First-principles data

DFT-PBEsol run on Ag1 Co8 in I4/mmm finished: formation energy = 0.15 eV/atom
mBEEF run on Au1 Pd1 Sb2 Yb2 in P-4m2 finished: formation energy = -1.10 eV/atom